Li$_{2}$MgCl$_{4}$ (Cmmm, no. 65)
functional: LAK
E$_{form}$: -2.17 eV per atom